amorphous In-Ga oxide (In:Ga = 1:5), O atom (bonded to 3 Ga at 1.80 to 2.10 Å), defect-free, quenched sample 4 | r²SCAN (remark: such values missed their lab check; a learned potential made the glass; the sign means little, as η is near 1) | C_Q (e²qQ/h) of ¹⁷O 4.84 MHz | asymmetry parameter η of the electric field gradient tensor 0.97
amorphous mixed oxide of indium, gallium and zinc in the atomic proportions 1:3:6, O atom (bonded to 1 Ga and 3 Zn; 3.20 Å from the defect) at an O vacancy (charge +2; the missing O was bonded to 1 Ga and 3 Zn; nearest metals Zn at 2.3 Å, Zn at 2.5 Å, Zn at 2.6 Å, Ga at 2.8 Å and Zn at 3.2 Å) | LAK on r2SCAN geometries (remark: such values missed their lab check; a learned potential made the glass; includes a lasting rearrangement of the glass) | C_Q (e²qQ/h) of ¹⁷O -1.85 MHz
amorphous InZnO_x (In/Zn = 5/1), O atom (bonded to 3 In and 1 Zn; 2.69 Å from the defect) at an O vacancy with one H 3.4 Å away (charge -1; as H on metal; the missing O was bonded to 3 In and 1 Zn; the metals nearest to the vacant site are In at 1.7 Å, In at 2.0 Å, In at 2.4 Å, In at 2.5 Å and Zn at 3.7 Å) | LAK on r2SCAN geometries (remark: such values missed their lab check; a learned potential made the glass; the structure isn't a minimum in HSE06; it may ionize in a larger cell; metals trap two of the electrons, and in HSE06 such forms are almost never as stable as charge +1) | C_Q (e²qQ/h) of ¹⁷O -1.59 MHz
amorphous GaZnO_x (Ga/Zn = 5/1), O atom (bonded to 3 Ga and 1 Zn at 1.88 to 2.20 Å), melt-quench model no. 4, without defects | HSE06 on r2SCAN geometries (remark: such values missed their lab check; a learned potential made the glass) | C_Q (e²qQ/h) of ¹⁷O 4.38 MHz